Computed values

HfPd2Cu in P4/mmm by r2SCAN meta-GGA -> DOS at E_F with SOC 0.28 per eV per atom
strontium bismuth sulfide (SrBi2S4) in Cmcm, no. 63 by r2SCAN+rVV10 -> ratio of bulk modulus to shear modulus 2.32, v_l 4.14 km s⁻¹, transverse elastic wave velocity v_t 2.17 km s⁻¹, Debye velocity 2.43 km s⁻¹, Debye characteristic temperature 244 K, minimum phonon thermal conductivity 0.54 W/m-K